compound, system, theory, remark, harmonic wavenumber [cm-1]
clean GaN(10-10), "band of the Ga-N stretch of N bonded to three Ga and Hf (mixed with the antisymmetric Hf-N stretch of N bonded to three Ga and Hf; symmetric Ga-N stretch of N bonded to three Ga and Hf; the lower in wavenumber of 2 such; one mode per cell) at the reacting site after the step HfCl4 → HfCl3* + Cl*, 1.0 nm² cell", rev-vdW-DF2, the product may have lower forms, 437